We ran r²SCAN+rVV10 on monoclinic Sc3AsTe2 (C2/m, no. 12) and found that its shear modulus μ is 46 GPa and its tensile modulus is 115 GPa. When tetragonal NaRbO (P4/nmm, no. 129) is calculated with hybrid DFT (HSE06), the calculated bandgap energy is 3.8 eV. We ran DFT (r2SCAN) on hexagonal Ta3PbS6 (P63/mcm, no. 193) and found that its net magnetic moment μ is 0.0 Bohr magnetons per atom. We ran r²SCAN, against HSE06's band edges on a Cu dopant on an Al site (CuAl) in cubic Al3GaP4 (P-43m, no. 215) and found that its donor depth below E_c is 2.10 eV and its energy separation between the deepest defect level and the nearest band edge is 0.90 eV.